{"compound": "Mg7Cd3O10", "space_group": "P4/mmm", "method": "r²SCAN", "shear modulus [GPa]": 84, "Young's modulus [GPa]": 212}
{"compound": "CuCdBeAlTe4", "space_group": "I-4", "method": "r2SCAN+rVV10", "shear modulus [GPa]": 25, "Young's modulus [GPa]": 66}
{"compound": "mullite-type Bi2Ga4O9", "method": "r²SCAN", "shear modulus [GPa]": 57, "Young's modulus [GPa]": 145}
{"compound": "chalcopyrite LiGaTe2", "method": "r2SCAN+rVV10", "shear modulus [GPa]": 14, "Young's modulus [GPa]": 37}
{"compound": "YNiGe", "space_group": "I41md", "method": "r²SCAN", "shear modulus [GPa]": 47, "Young's modulus [GPa]": 123}
{"compound": "Ge2SeS", "space_group": "R3m, #160", "method": "r2SCAN+rVV10", "shear modulus [GPa]": 22, "Young's modulus [GPa]": 55}
{"compound": "Pt2PbSb", "space_group": "Pmmn, #59", "method": "GGA-PBEsol", "shear modulus [GPa]": 35, "Young's modulus [GPa]": 96}
{"compound": "Li13MgScZr6N14", "space_group": "P3, #143", "method": "r²SCAN", "shear modulus [GPa]": 118, "Young's modulus [GPa]": 277}
{"compound": "CdTeI6", "space_group": "R3", "method": "r2SCAN+rVV10", "shear modulus [GPa]": 8, "Young's modulus [GPa]": 20}
{"compound": "Ti2W2N5", "space_group": "P-3m1, #164", "method": "r²SCAN", "shear modulus [GPa]": 73, "Young's modulus [GPa]": 186}
{"compound": "BaYCuSe3", "space_group": "Cmcm, #63", "method": "r²SCAN", "shear modulus [GPa]": 26, "Young's modulus [GPa]": 67}
{"compound": "MgCd2ZnO4", "space_group": "Imma", "method": "r²SCAN", "shear modulus [GPa]": 65, "Young's modulus [GPa]": 172}
{"compound": "Ta3MoNi2", "space_group": "Fmm2, #42", "method": "r²SCAN", "shear modulus [GPa]": 114, "Young's modulus [GPa]": 295}
{"compound": "Zr2Co3Si", "space_group": "R-3m, #166", "method": "r²SCAN", "shear modulus [GPa]": 98, "Young's modulus [GPa]": 252}
{"compound": "NaLa2Th2B", "space_group": "P-3m1, #164", "method": "r²SCAN", "shear modulus [GPa]": 15, "Young's modulus [GPa]": 36}
{"compound": "Sc3Ta2Pb2B8", "space_group": "Pmmm, #47", "method": "r²SCAN", "shear modulus [GPa]": 83, "Young's modulus [GPa]": 205}
{"compound": "Zr2Ta4C5", "space_group": "C2/m, #12", "method": "r²SCAN", "shear modulus [GPa]": 169, "Young's modulus [GPa]": 415}
{"compound": "KZr2BO2", "space_group": "P-3m1", "method": "r²SCAN", "shear modulus [GPa]": 70, "Young's modulus [GPa]": 177}
{"compound": "Lu2YN3", "space_group": "Immm, #71", "method": "r²SCAN", "shear modulus [GPa]": 145, "Young's modulus [GPa]": 342}
{"compound": "SrLaPt6P2", "space_group": "P-4m2", "method": "r²SCAN", "shear modulus [GPa]": 57, "Young's modulus [GPa]": 152}
{"compound": "MgHf2TaN4", "space_group": "P4/mmm", "method": "r²SCAN", "shear modulus [GPa]": 190, "Young's modulus [GPa]": 464}
{"compound": "La2BN3", "space_group": "P2_1/c, #14", "method": "r²SCAN", "shear modulus [GPa]": 30, "Young's modulus [GPa]": 83}
{"compound": "AgMg2AlTe4", "space_group": "I-42m, #121", "method": "r2SCAN+rVV10", "shear modulus [GPa]": 14, "Young's modulus [GPa]": 39}
{"compound": "WRe2N", "space_group": "P-6m2, #187", "method": "r²SCAN", "shear modulus [GPa]": 164, "Young's modulus [GPa]": 432}
{"compound": "KSnF3", "space_group": "P-1, #2", "method": "r2SCAN+rVV10", "shear modulus [GPa]": 11, "Young's modulus [GPa]": 28}
{"compound": "CaMoO4", "space_group": "I4_1/amd, #141", "method": "r²SCAN", "shear modulus [GPa]": 29, "Young's modulus [GPa]": 79, "expt.": "CaMoO4 (I41/a): Young's modulus = 103 GPa; CaMoO4 (tetragonal, I41/a): shear modulus = 40 GPa (single crystal, 298 K, Hill average of single-crystal constants, adiabatic, ultrasonic pulse)"}
{"compound": "La7O7(O3)(O2)3", "space_group": "Cm", "method": "r²SCAN", "shear modulus [GPa]": 37, "Young's modulus [GPa]": 99}
{"compound": "Na3Fe5O9", "space_group": "C2/c, #15", "method": "r2SCAN+U", "shear modulus [GPa]": 38, "Young's modulus [GPa]": 101}
{"compound": "BiTa7O19", "space_group": "P-6c2, #188", "method": "r²SCAN", "shear modulus [GPa]": 36, "Young's modulus [GPa]": 101}
{"compound": "NiTe3", "space_group": "C2/m, #12", "method": "r2SCAN+rVV10", "shear modulus [GPa]": 23, "Young's modulus [GPa]": 61}
{"compound": "NiAs-type TiAs", "method": "r2SCAN+rVV10", "shear modulus [GPa]": 74, "Young's modulus [GPa]": 187}
{"compound": "Ba2Gd2W6Si6C3I", "space_group": "P4/mmm, #123", "method": "r²SCAN", "shear modulus [GPa]": 39, "Young's modulus [GPa]": 104}